First-principles data

formula  symmetry  system  method  result
Sc2Pd4ZnIn  R-3m  -  GAM  density of states within about 0.2 eV of the Fermi level 0.591 states/eV per atom
Mg3NbCo8  P3m1  substitutional Cu on the Mg site (Cu_Mg) (next to 12 Co, 3 Mg and 1 Nb), 1 out of 9  r²SCAN  density of states within about 0.4 eV of the Fermi level 0.831 states/eV per atom; spin polarisation near the Fermi level -49.10 %; net spin moment of the cell 36.71 μB; largest spin moment on one atom 1.870 μB
SrMgPd2Ga  I-4m2  (100) surface plane, 4.2 Å slab  LDA  work function 3.41 eV
FeCo3Pt4  I4/mmm  neutral Co on the Fe site (Co_Fe), cell size N_atoms = 32  PBEsol+DMFT  largest lasting moment of a d shell in the paramagnet 2.756 μB; largest instantaneous moment of a d shell 2.933 μB